amorphous oxide of In and Zn in the atomic ratio 1:3, O atom (bonded to 2 In and 2 Zn; 3.39 Å from the defect) at an O vacancy with one H 3.7 Å away (charge -1; as H on metal; the missing O was bonded to 4 Zn; the metals nearest to the vacant site are Zn at 1.3 Å, Zn at 1.7 Å, Zn at 1.7 Å, Zn at 2.8 Å and In at 3.3 Å) by LAK on r²SCAN geometries (remark: such values missed their lab check; a learned potential made the glass; it may ionize in a larger cell; metals trap two of the electrons, and in HSE06 such forms are almost never as stable as charge +1; includes a lasting rearrangement of the glass) -> C_Q (e²qQ/h) of ¹⁷O -1.21 MHz
amorphous 1:2:1 indium-gallium-zinc oxide, O atom (bonded to 1 In, 1 Ga and 2 Zn at 1.88 to 2.18 Å), pristine structure from quench run 7 by r²SCAN with semicore states (remark: such values missed their lab check; a learned potential made the glass) -> C_Q (e²qQ/h) of ¹⁷O 2.66 MHz
amorphous 1:1:4 indium-gallium-zinc oxide, O atom (bonded to 2 In and 2 Zn; 3.41 Å from the defect) (the higher in coupling of 2 such) at an O vacancy (charge +2; the missing O was bonded to 1 In, 1 Ga and 2 Zn; nearest metals Zn at 2.6 Å, In at 2.6 Å, Ga at 2.7 Å, Zn at 2.8 Å and Ga at 3.2 Å) by HSE06 on r²SCAN geometries (remark: such values missed their lab check; a learned potential made the glass) -> C_Q (e²qQ/h) of ¹⁷O 3.73 MHz
amorphous oxide of Ga and Zn in the atomic ratio 2:1, O atom (bonded to 2 Ga and 1 Zn; 3.82 Å from the defect) at interstitial H (charge +1; as a hydroxyl; nearest metals Ga at 2.4 Å, Zn at 2.5 Å, Zn at 2.6 Å, Ga at 2.7 Å and Ga at 3.0 Å) by r²SCAN (remark: such values missed their lab check; a learned potential made the glass; includes a lasting rearrangement of the glass) -> C_Q (e²qQ/h) of ¹⁷O 4.86 MHz, η (EFG) 0.50
amorphous In-Ga-Zn oxide (In:Ga:Zn = 1:4:1), O atom (neighbours Ga at 1.95 Å (which has 4 O), Ga at 2.02 Å (5 O), Zn at 2.03 Å (4 O), Ga at 2.09 Å (5 O); 2.08 Å from the defect) at an O vacancy holding one H (charge -1; as H on metal; the missing O was bonded to 1 In, 1 Ga and 2 Zn; nearest metals Zn at 1.9 Å, Zn at 2.0 Å, Ga at 2.2 Å, In at 2.2 Å and Ga at 3.4 Å) by LAK on r²SCAN geometries (remark: such values missed their lab check; a learned potential made the glass; metals trap two of the electrons, and in HSE06 such forms are almost never as stable as charge +1; includes a lasting rearrangement of the glass) -> C_Q (e²qQ/h) of ¹⁷O 1.78 MHz, η (EFG) 0.31
amorphous 2:3:1 indium-gallium-zinc oxide, O atom (bonded to 1 In and 2 Ga; 2.77 Å from the defect) at an O vacancy with one H 2.9 Å away (charge -1; as H on metal; the missing O was bonded to 1 In and 2 Ga; the metals nearest to the vacant site are Ga at 1.4 Å, Ga at 1.6 Å, In at 2.2 Å, Ga at 2.8 Å and Ga at 3.5 Å) by HSE06 on r²SCAN geometries (remark: such values missed their lab check; a learned potential made the glass; metals trap two of the electrons, and in HSE06 such forms are almost never as stable as charge +1) -> C_Q (e²qQ/h) of ¹⁷O 5.12 MHz
amorphous 2:1:3 indium-gallium-zinc oxide, O atom (neighbours Zn at 1.96 Å (which has 4 O), Ga at 1.99 Å (5 O), Zn at 2.03 Å (4 O), Zn at 2.06 Å (4 O); 3.7 Å from the defect) at interstitial H (charge -1; as H on metal; nearest metals Zn at 1.7 Å, Zn at 1.7 Å, Zn at 2.6 Å, Zn at 2.7 Å and Zn at 3.0 Å) by HSE06 on r²SCAN geometries (remark: such values missed their lab check; a learned potential made the glass; usually not the lowest form at this charge; includes a lasting rearrangement of the glass) -> C_Q (e²qQ/h) of ¹⁷O 2.50 MHz, η (EFG) 0.25
amorphous oxide of In and Zn in the atomic ratio 2:1, O atom (bonded to 1 In and 3 Zn at 1.97 to 2.11 Å), pristine structure from quench run 4 by LAK on r²SCAN geometries (remark: such values missed their lab check; a learned potential made the glass) -> C_Q (e²qQ/h) of ¹⁷O 2.06 MHz
amorphous oxide of In and Zn in the atomic ratio 1:1, O atom (bonded to 1 In and 3 Zn; 2.98 Å from the defect) at an O vacancy (charge +2; the missing O was bonded to 4 In; nearest metals In at 2.2 Å, In at 2.3 Å, In at 2.4 Å, In at 2.8 Å and Zn at 3.2 Å) by r²SCAN (remark: such values missed their lab check; a learned potential made the glass) -> C_Q (e²qQ/h) of ¹⁷O -0.98 MHz, η (EFG) 0.61
amorphous Ga-Zn oxide (Ga:Zn = 1:1), O atom (bonded to 1 Ga and 2 Zn at 1.81 to 2.01 Å), defect-free, quenched sample 4 by r²SCAN with semicore states (remark: such values missed their lab check; a learned potential made the glass) -> C_Q (e²qQ/h) of ¹⁷O 4.97 MHz
amorphous 3:1:1 indium-gallium-zinc oxide, O atom (neighbours Ga at 1.85 Å (which has 4 O), Ga at 1.87 Å (4 O), In at 2.12 Å (5 O); 2.42 Å from the defect) at an O vacancy (charge +2; the missing O was bonded to 2 In and 1 Ga; nearest metals Ga at 2.1 Å, In at 2.2 Å, In at 2.3 Å, In at 3.2 Å and Zn at 3.3 Å) by LAK on r²SCAN geometries (remark: such values missed their lab check; a learned potential made the glass; includes a lasting rearrangement of the glass) -> C_Q (e²qQ/h) of ¹⁷O 4.73 MHz, η (EFG) 0.09
InGaZnO4 quenched into the amorphous state at 3 K ps⁻¹, O atom (bonded to 3 In and 1 Ga; 3.73 Å from the defect) at interstitial H (charge -1; as a hydroxyl; nearest metals Ga at 2.4 Å, Zn at 2.4 Å, In at 2.5 Å, In at 2.8 Å and Ga at 3.3 Å) by HSE06 on r²SCAN geometries (remark: such values missed their lab check; a learned potential made the glass; it may ionize in a larger cell; metals trap two of the electrons, and in HSE06 such forms are almost never as stable as charge +1; includes a lasting rearrangement of the glass) -> C_Q (e²qQ/h) of ¹⁷O -2.19 MHz
amorphous In-Ga oxide (In:Ga = 1:2), O atom (bonded to 1 In and 2 Ga at 1.83 to 2.12 Å) (the higher in coupling of 2 such), defect-free, quenched sample 8 by LAK on r²SCAN geometries (remark: such values missed their lab check; a learned potential made the glass) -> C_Q (e²qQ/h) of ¹⁷O 5.81 MHz
amorphous oxide of In and Zn in the atomic ratio 5:1, O atom (bonded to 4 In; 3.25 Å from the defect) at interstitial H (charge -1; as a hydroxyl; nearest metals Zn at 2.5 Å, Zn at 2.7 Å, In at 2.8 Å, In at 2.8 Å and In at 2.9 Å) by HSE06 on r²SCAN geometries (remark: such values missed their lab check; a learned potential made the glass; it may ionize in a larger cell; metals trap two of the electrons, and in HSE06 such forms are almost never as stable as charge +1) -> C_Q (e²qQ/h) of ¹⁷O 2.69 MHz
amorphous oxide of Ga and Zn in the atomic ratio 5:1, O atom (bonded to 3 Ga; 3.79 Å from the defect) at interstitial H (charge +1; as a hydroxyl; nearest metals Ga at 2.4 Å, Ga at 2.4 Å, Ga at 2.6 Å, Zn at 2.7 Å and Zn at 3.1 Å) by LAK on r²SCAN geometries (remark: such values missed their lab check; a learned potential made the glass) -> C_Q (e²qQ/h) of ¹⁷O 4.03 MHz
amorphous oxide of Ga and Zn in the atomic ratio 1:5, O atom (bonded to 4 Zn; 3.79 Å from the defect) at an O vacancy (charge +2; the missing O was bonded to 1 Ga and 3 Zn; nearest metals Zn at 2.0 Å, Zn at 2.4 Å, Zn at 2.6 Å, Ga at 2.6 Å and Zn at 3.0 Å) by HSE06 on r²SCAN geometries (remark: such values missed their lab check; a learned potential made the glass) -> C_Q (e²qQ/h) of ¹⁷O 1.49 MHz
amorphous oxide of In and Ga in the atomic ratio 1:1, O atom (bonded to 1 In and 2 Ga; 2.88 Å from the defect) at interstitial H (charge -1; as a hydroxyl; nearest metals In at 2.5 Å, In at 2.5 Å, In at 2.6 Å, In at 2.8 Å and Ga at 3.0 Å) by LAK on r²SCAN geometries (remark: such values missed their lab check; a learned potential made the glass; metals trap two of the electrons, and in HSE06 such forms are almost never as stable as charge +1; includes a lasting rearrangement of the glass) -> C_Q (e²qQ/h) of ¹⁷O 4.43 MHz
amorphous In-Ga oxide (In:Ga = 1:5), O atom (bonded to 1 In and 2 Ga; 2.21 Å from the defect) (the higher in coupling of 2 such) at an O vacancy (charge +2; the missing O was bonded to 3 Ga; nearest metals Ga at 1.8 Å, Ga at 1.9 Å, Ga at 3.3 Å, Ga at 3.5 Å and Ga at 3.6 Å) by LAK on r²SCAN geometries (remark: such values missed their lab check; a learned potential made the glass; includes a lasting rearrangement of the glass) -> C_Q (e²qQ/h) of ¹⁷O 5.42 MHz
glassy Ga2O3, O atom (bonded to 3 Ga at 1.81 to 1.96 Å), pristine structure from quench run 8 by LAK on r²SCAN geometries (remark: such values missed their lab check; a learned potential made the glass) -> C_Q (e²qQ/h) of ¹⁷O 5.53 MHz
amorphous oxide of In and Ga in the atomic ratio 2:1, O atom (bonded to 1 In and 2 Ga at 1.87 to 2.18 Å), pristine structure from quench run 6 by LAK on r²SCAN geometries (remark: such values missed their lab check; a learned potential made the glass) -> C_Q (e²qQ/h) of ¹⁷O 5.51 MHz
amorphous 3:2:1 indium-gallium-zinc oxide, O atom (bonded to 3 In and 1 Ga at 1.87 to 2.29 Å), pristine structure from quench run 3 by r²SCAN with semicore states (remark: such values missed their lab check; a learned potential made the glass) -> C_Q (e²qQ/h) of ¹⁷O 2.48 MHz
amorphous 1:3:2 indium-gallium-zinc oxide, O atom (bonded to 1 In, 1 Ga and 2 Zn at 1.81 to 2.48 Å), pristine structure from quench run 8 by LAK on r²SCAN geometries (remark: such values missed their lab check; a learned potential made the glass) -> C_Q (e²qQ/h) of ¹⁷O -2.47 MHz
amorphous oxide of In and Zn in the atomic ratio 1:2, O atom (bonded to 1 In and 3 Zn; to 1 In and 2 Zn without the defect; 2.84 Å from the defect) at an O vacancy holding two H (charge 0; as two H on metals; the missing O was bonded to 2 In and 1 Zn; nearest metals Zn at 1.8 Å, In at 1.9 Å, In at 2.4 Å, In at 3.1 Å and Zn at 3.6 Å) by r²SCAN (remark: such values missed their lab check; a learned potential made the glass) -> C_Q (e²qQ/h) of ¹⁷O 3.53 MHz, η (EFG) 0.40
amorphous 2:1:2 indium-gallium-zinc oxide, O atom (bonded to 2 In and 1 Ga; 3.34 Å from the defect) at an O vacancy holding two H (charge 0; as two H on metals; the missing O was bonded to 3 In and 1 Zn; nearest metals In at 2.0 Å, Zn at 2.1 Å, In at 2.2 Å, In at 2.3 Å and Zn at 3.6 Å) by LAK on r²SCAN geometries (remark: such values missed their lab check; a learned potential made the glass) -> C_Q (e²qQ/h) of ¹⁷O 4.88 MHz
amorphous 1:1:2 indium-gallium-zinc oxide, O atom (bonded to 2 In and 2 Zn; 2.72 Å from the defect) at an O vacancy (charge 0; the missing O was bonded to 2 In and 1 Ga; nearest metals Ga at 1.5 Å, In at 1.7 Å, In at 2.2 Å, Ga at 3.3 Å and Ga at 3.5 Å) by LAK on r²SCAN geometries (remark: such values missed their lab check; a learned potential made the glass) -> C_Q (e²qQ/h) of ¹⁷O -3.38 MHz
amorphous In-Zn oxide (In:Zn = 1:5), O atom (bonded to 1 In and 4 Zn; 1.79 Å from the defect) at an O vacancy holding two H (charge +2; as one H on metal and a hydroxyl; the missing O was bonded to 2 In and 2 Zn; nearest metals Zn at 1.8 Å, In at 2.4 Å, In at 2.4 Å, Zn at 2.8 Å and Zn at 3.6 Å) by HSE06 on r²SCAN geometries (remark: such values missed their lab check; a learned potential made the glass; the sign means little, as η is near 1) -> C_Q (e²qQ/h) of ¹⁷O -2.56 MHz
amorphous 4:1:1 indium-gallium-zinc oxide, O atom (bonded to 2 In, 1 Ga and 1 Zn; 2.55 Å from the defect) at an O vacancy holding one H (charge -1; as H on metal; the missing O was bonded to 1 In and 2 Ga; nearest metals Ga at 1.6 Å, In at 1.7 Å, Ga at 2.1 Å, In at 3.5 Å and In at 3.6 Å) by LAK on r²SCAN geometries (remark: such values missed their lab check; a learned potential made the glass; it may ionize in a larger cell; metals trap two of the electrons, and in HSE06 such forms are almost never as stable as charge +1) -> C_Q (e²qQ/h) of ¹⁷O 1.73 MHz